We ran r²SCAN with HSE06 band edges on potassium at the barium position in barium dititanate (BaTi2O5) (space group Pnma) (in the growth environment that most promotes this defect) (remark: further charges may be stable) and found that its defect formation energy of the -1 charge state for E_F at the valence band edge is 2.79 eV. When a zinc-on-tin antisite defect in kesterite silver zinc tin sulfide (in the growth environment that most promotes this defect) is calculated with r²SCAN with HSE06 band edges, the defect formation energy of the -2 charge state for E_F at the valence band edge is 3.15 eV. We ran r²SCAN with HSE06 band edges on the sulfur vacancy in tetragonal indium sulfide (16h site at (0, 0.01, 0.75), under the most favorable growth conditions for the defect) and found that its defect formation energy of the +2 charge state for E_F at the valence band edge is -2.00 eV and its defect formation energy of the 0 charge state for E_F at the valence band edge is 1.02 eV. We ran r²SCAN+rVV10 with HSE06 band edges on the zinc vacancy in ZnSr2SbP (space group P2_1/m) (in the growth environment that most promotes this defect) (remark: further charges may be stable) and found that its defect formation energy of the +2 charge state for E_F at the valence band edge is 1.54 eV, its defect formation energy of the +1 charge state for E_F at the valence band edge is 1.58 eV, its defect formation energy of the 0 charge state for E_F at the valence band edge is 1.55 eV, its defect formation energy of the -1 charge state for E_F at the valence band edge is 1.81 eV and its defect formation energy of the -2 charge state for E_F at the valence band edge is 2.27 eV.